DFT results

## (110)-oriented Y₄AgZn surface (space group P4/mmm), 10.0 Å film
r²SCAN+D3(BJ)-ATM results
theoretical VBM–CBM gap: 0.00 eV